[LAK on r2SCAN geometries] amorphous multicomponent oxide with In, Ga and Zn cations in a mole ratio of 3:1:2, Ga atom (bonded to 4 O at 1.84 to 1.91 Å), defect-free, quenched sample 2 (remark: such values missed their lab check; a learned potential made the glass): quadrupole coupling C_Q of ⁷¹Ga = 28.4 MHz
[r2SCAN ΔSCF on r2SCAN+rVV10 geometries] low-cristobalite SiO2 (101) facet terminated by single silanols at 4.9/nm², O atom (bonded to C and Hf; accepting an H bond from O; one of 4 alike) of intact adsorbed Hf(OMe)4, coverage 0.61 per nm² (remark: its lab check passed, but had no case like this): core-level O 1s binding energy (from the vacuum level of the adsorbate-free surface, calibrated to one measured line) = 536.63 eV, core-level O 1s binding-energy shift (relative to the substrate's own line) = -1.35 eV, initial-state part of the O 1s shift (relative to the substrate's own line) = -0.91 eV, final-state (screening) part of the O 1s shift (relative to the substrate's own line) = -0.44 eV
[DFT (r2SCAN)] Mo, substitutional germanium atom next to a monovacancy, in the lowest form on its migration path (remark: the same calculation in PBEsol missed its lab check): lowest principal value of the elastic dipole (positive if it expands the crystal) = -13.0 eV, middle principal value of the elastic dipole (positive if it expands the crystal) = -11.8 eV, highest principal value of the elastic dipole (positive if it expands the crystal) = -11.8 eV
[ωB97M-V/C-PCM//B3LYP-D4 with no outer waters] complexation of aqueous [Ti(H3SiO4)(OH)3(H2O)2] by H4SiO4 to form [TiO(H3SiO4)2(H2O)3] with loss of H2O, ligand, in any protonation state: silicate (remark: not checked against measurements, and ωB97M-V/SMD's mean absolute error on binding constants is 8.1 log units): log10 of the equilibrium constant at 25 °C = -0.7
[HSE06-D3(BJ)//r2SCAN+rVV10 with a ωB97M-V cluster correction] Si(111), with one F on each top Si atom, etch step (*Si)3Si• + HCl(g) → (*Si)3SiCl + H(g) (the dangling bond taking Cl from HCl), 1.15 nm² cell (remark: not checked against measurements): adsorption energy before reaction (negative if bound) = -0.25 eV, reaction energy (from the separated reactants to the separated products) = 0.31 eV, reaction energy (from the separated reactants to the adsorbed products, before desorption) = 0.34 eV, desorption energy of the gaseous product = -0.03 eV
[DFT (r2SCAN)] MgO (magnesium oxide), osmium replacing magnesium, in its lowest form at each charge (remark: not checked against measurements): relaxation volume (charge +2, Fermi level at the valence band top) = 5.6 Å³, relaxation volume (charge +2, Fermi level at the conduction band bottom) = 25.2 Å³
[PBE0-D3(BJ)/SMD//B3LYP-D4] aq. HO2⁻ oxidation of Si(OH)3-SnH3 (Si-Sn bond, cluster model for SiGeSn), 3 further explicit waters, etchant at 1 mol/L, multistep oxidation (remark: this method missed its lab check; in ωB97M-V/SMD it lies below a neighboring minimum, so is no barrier from that side): Gibbs energy of the second transition state relative to the separated reactants (Sn-O forms, Si-Sn breaks, O-O breaks and H transfer, 25 °C) = -7.1 kJ/mol
[transition-state theory on HSE06-D3(BJ)//r2SCAN+rVV10] α-phase Al2O3(0001) surface after hydroxylation, with an areal density of bridging OH of 15.3 nm⁻², reaction (O)2AlMe* + H2O → (O)2Al(OH)* + CH4 (co-reactant's ligand exchange; following O-H* + AlMe3 → O-AlMe2* + CH4 and then O-H* + O-AlMe2* → (O)2AlMe* + CH4; the grafted Al is bonded to one Al, two O and one OH of the surface), 1.37 nm² cell (remark: r2SCAN+rVV10 missed its lab check on barriers; a higher saddle may lie on the way): log10 of the rate constant of crossing the barrier in s⁻¹ (from the adsorbed state, 300 °C) = 1.6, log10 of the rate constant of crossing the barrier in s⁻¹ (from the adsorbed state, 400 °C) = 3.1
[r2SCAN+rVV10//PBE0-D3(BJ)] gas-phase reaction Pt(CH2CHCH2)2 → Pt + CH2CHCH2CH2CHCH2 (remark: not checked against measurements; spin-orbit coupling is treated only roughly; a ground state's spin is unsure): reaction enthalpy at 298 K = 409.5 kJ/mol
[PBEsol on rescaled r2SCAN geometries (VASP)] cubic Al (#225), La substituting for Al at the (111) coherent twin boundary (remark: not checked against measurements; the reference site may not be converged): segregation energy (on the site nearest the fault plane, negative if bound) = -0.152 eV, segregation energy (on the lowest site near the fault, negative if bound) = -0.156 eV
[BEEF-vdW on rescaled rev-vdW-DF2 geometries] Hf in place of one Ru atom in the top plane of the Ru(10-10) surface (remark: the same calculation in rev-vdW-DF2 missed its lab check on pure metals): substitution energy (Hf taken from solid Hf, Ru returned to solid Ru) = -1.62 eV, segregation energy (from the like site 4.6 Å deep, negative if this site is favored) = -0.86 eV
[harmonic transition-state theory on RPBE//rev-vdW-DF2] SiCl3CH3* dissociation to CH3* + SiCl3* on CoSi2(111)-Si (remark: a structure isn't fully relaxed; the reactant is unbound in this method, so this means little): log10 of the forward rate constant in s⁻¹ (200 °C) = -7.5, log10 of the forward rate constant in s⁻¹ (300 °C) = -3.9, log10 of the forward rate constant in s⁻¹ (400 °C) = -1.4
[DFT (r2SCAN)] a-InGaZnO4 model prepared by cooling at 270 K/ps, O atom (neighbours Ga at 1.90 Å (which has 3 O), Zn at 1.97 Å (5 O), Ga at 2.02 Å (4 O), In at 2.19 Å (6 O); 3.03 Å from the defect) at an O vacancy (charge +1; the missing O was bonded to 2 In and 1 Ga; nearest metals Ga at 1.8 Å, In at 2.0 Å, In at 2.5 Å, Ga at 3.5 Å and In at 3.5 Å) (remark: not checked against measurements; a learned potential made the glass; this form is never the stable one in HSE06): isotropic ¹⁷O hyperfine coupling = -48.4 MHz, principal ¹⁷O hyperfine value (smallest in size) = -39.6 MHz, principal ¹⁷O hyperfine value (middle in size) = -39.7 MHz, principal ¹⁷O hyperfine value (largest in size) = -65.9 MHz
[B2GP-PLYP-D3(BJ)//ωB97X-D3(BJ)] gas-phase ion-pair formation e⁻ + SiH3(tBu) → SiH3⁻ + tBu⁺ + e⁻ (remark: not checked against measurements): thermochemical threshold energy at 0 K = 8.76 eV
[DFT (LDA)] 5-layer stack of MoS2 in AbA CaC AcA CaC AcA stacking, sites lettered from the bottom, anions in capitals (remark: not checked against measurements): mean electrostatic potential at layer 2's atoms minus layer 1's (from the bottom) = 93.6 mV, mean electrostatic potential at layer 3's atoms minus layer 2's (from the bottom) = -0.7 mV, mean electrostatic potential at layer 4's atoms minus layer 3's (from the bottom) = 0.1 mV, mean electrostatic potential at layer 5's atoms minus layer 4's (from the bottom) = -12.9 mV
[r2SCAN+rVV10] adsorption system of SiH2 on hydroxylated TiO2(001) (anatase), 4.7 terminal OH nm^-2, coverage 0.78 per nm², intact (remark: the gap nearly closes, so it's sensitive to the cell and method; the real surface's reconstruction is left out; a bond of the surface opens): deformation energy of the surface = 4.57 eV, deformation energy of the adsorbate = 0.26 eV, interaction energy of the deformed adsorbate and surface = -9.20 eV, nonlocal dispersion term of the adsorption energy = -0.17 eV, zero-point energy change on adsorption = 0.23 eV, highest harmonic wavenumber of the adsorbate = 2209 cm-1
[HISS + transition-state theory with r2SCAN prefactors] a-Ga2O3 with interstitial H, 180-atom sample no. 5 (remark: a learned potential made the glass; the activation energy is too high, to judge by measurements): log10 of the defect's diffusivity in cm²/s (at 100 °C, Fermi level at the conduction band minimum, with trapping at charge -1) = -36.2, log10 of the defect's diffusivity in cm²/s (at 200 °C, Fermi level at the conduction band minimum, with trapping at charge -1) = -28.9, log10 of the defect's diffusivity in cm²/s (at 300 °C, Fermi level at the conduction band minimum, with trapping at charge -1) = -24.0, log10 of the defect's diffusivity in cm²/s (at 400 °C, Fermi level at the conduction band minimum, with trapping at charge -1) = -20.6
[HISS] Si dangling bond (backed by one Ge, one O and one Si) with P in place of the Si near the interface of HfO2/SiO2 on Si0.5Ge0.5(001) strained to Si, 0.6 Å into the Si0.5Ge0.5 from interface 1, the upper (001) face of Si0.5Ge0.5 against SiO2 (remark: one site in one model; not checked against measurements): passivation reaction energy (negative if exothermic) exchanging atoms with black P and Si (Fermi level at mid-gap of Si0.5Ge0.5) = -0.28 eV
[PBE0-D3(BJ)//ωB97X-D3(BJ)] homogeneous gas reaction in which TaF5 and BCl3 swap ligands to yield TaClF4 and BCl2F (remark: not checked against measurements): reaction enthalpy at 298 K = -29.6 kJ/mol
[DFT (PBEsol)] AlN (wurtzite), Mg content 8.33% and Ti content 8.33% of cation sites, stress-free, one quasi-random Al40Mg4Ti4N48 cell, uniform polarization reversal through the layered hexagonal structure (remark: not checked against measurements): switching barrier = 116.4 meV per formula unit, energy of the reversed state relative to the start, with the dopants left in place = 5.4 meV per formula unit, spontaneous polarization (half the charge switched along c) = 127.8 μC/cm²
[PBEsol ΔSCF on r2SCAN+rVV10 geometries] bare GaAs(110) surface, surface Ga atom (bonded to 3 As, and to C of the adsorbate; 0.1 Å below the adsorbate-free surface's top heavy atom) beside reacted GaMe3 (split into C2H6Ga (on As) and CH3 (on Ga)), coverage 0.74 per nm² (remark: its lab check passed, but had no case like this; other products may be lower): core-level Ga 2p3/2 binding-energy shift (relative to the substrate's own line) = -0.36 eV
[r2SCAN + harmonic transition-state theory] an O vacancy near the interface of amorphous Al2O3 on amorphous In3GaZn2O8, 1.3 Å into the amorphous Al2O3 from interface 1, total charge +1, reaction: H in the O vacancy → the vacancy + H on a nearby anion (remark: one path at one site in one model; an end point may not be fully relaxed; only H's modes are counted; no tunnelling; not checked against measurements): kinetic isotope effect on the reverse rate, hydrogen over deuterium (at 125 °C) = 4.6, kinetic isotope effect on the reverse rate, hydrogen over deuterium (at 400 °C) = 2.6
[r2SCAN on PBEsol geometries] tetragonal Al3Zr intermetallic (#139), randomly located aluminum vacancy defects (V_Al), D023 structure, 12.0 per 100 lattice sites, or 16% of the Al sites (remark: a cell changed shape, which a film might not allow; not fully relaxed): rough share of the projected density of states at the Fermi level (on Zr) = 78 %, rough share of the projected density of states at the Fermi level (on Al) = 22 %
[hybrid DFT (HSE06)] monoclinic HfO2 (P21/c), F on O's site next to a vacancy of O, on the O site with 4 Hf neighbours at a mean 2.20 Å and the O site with 3 Hf neighbours at a mean 2.08 Å, net spin 1 μB at charge 0 and 0 μB at charge -1 (remark: the host also self-traps holes; such values missed their lab check): emission width at 0 K (hole capture at charge -1) = 0.45 eV